Calculated properties

Task: estimate the r2SCAN+rVV10 result for monoclinic FrPbSb (space group C2/m, monoclinic).
Answer: PDOS(E_F) of lead 6s orbitals per eV per atom of Pb 0.034, PDOS(E_F) of lead 6p orbitals per eV per atom of Pb 0.084, PDOS(E_F) of antimony 5s orbitals per eV per atom of Sb 0.005 and PDOS(E_F) of antimony 5p orbitals per eV per atom of Sb 0.21

Q: What does DFT (r2SCAN) give for Y2PtSn (space group P21/m)?
A: The real permittivity ε′ at 633 nm is -1.2 and the imaginary permittivity ε″ at 633 nm is 19.

Q: What does DFT (r2SCAN) give for La2PtAl3 (space group P63/mmc)?
A: The Al quadrupolar coupling magnitude is 5.21 MHz and the highest zero-field quadrupole resonance frequency of the Al nuclei is 1.43 MHz.

Q: What does DFT (r2SCAN) give for Sc4RuIn (space group C2/c)?
A: The V_zz(Ru) is 13.3 ×10²¹ V/m², the electric field gradient asymmetry η at the ruthenium nucleus is 0.88, the Ru quadrupolar coupling magnitude is 148 MHz, the highest zero-field quadrupole resonance frequency of the Ru nuclei is 39.9 MHz, the V_zz(In) is 9.10 ×10²¹ V/m² and the electric field gradient asymmetry η at the indium nucleus is 0.48.